Computed values

* orthorhombic ordered K0.5Na0.5Al0.5Ga0.5Te2 [I222, No. 23]: rev-vdW-DF2 orientationally averaged effective hole mass (harmonic average) 0.543 m₀, ΔH_mix relative to KNaAl2Te4 (I422) and KNaGa2Te4 (I422) 1.049 meV per atom
* rhombohedral ordered AlP0.6As0.4(11-20) surface [R3m, No. 160], 3.9-Å-thick slab: GGA-PBE ionisation energy 5.86 eV
* epsilon-TaN [P-62m, No. 189], neutral V_{Ta} (3-fold site), 36-atom simulation cell, Ta-rich chemical potentials: PET-OMat-S (machine-learned potential) ΔEf 3.22 eV
* cubic ordered Sc0.75In0.25N [Pm-3m, No. 221], neutral In_{Sc}, 32-site supercell: AM05 calculated largest gap near EF 0.390 eV, calculated occupied-unoccupied gap 0.390 eV
* orthorhombic Sb2SeSI2 [Pmc21, No. 26]: DFT-LDA (remark: doubtful) orientationally averaged effective hole mass (harmonic average) 0.727 m₀
* orthorhombic Cd2ZnS2Se [Imm2, No. 44]: PW91 calculated VBM–CBM gap 0.87 eV
* rutile CrO2 [P42/mnm], (001) surface, 5.8 Å film: GGA-PBEsol electron affinity 5.60 eV
* trigonal In2AlSb3(11-20) surface [P3m1, No. 156], 9.1-Å-thick slab: DFT-LDA electron affinity 3.97 eV